Within r2SCAN, a Ga atom (bonded to 4 O at 1.80 to 1.89 Å) in amorphous Ga-Zn oxide (Ga:Zn = 1:1) (defect-free, quenched sample 4) (remark: such values missed their lab check; a learned potential made the glass) is found to have a quadrupole coupling C_Q of ⁷¹Ga of 18.8 MHz and a field-gradient asymmetry η of 0.47.
A Ca interstitial (Ca_i) in ZB InP (in the lowest form on its migration path) was studied in HSE06 (remark: a rival form or path lies close; the same calculation in r2SCAN missed its lab check), where its isotropic principal value of the elastic dipole (positive if it expands the crystal) (charge +2, Fermi level at the valence band top) equals 12.8 eV.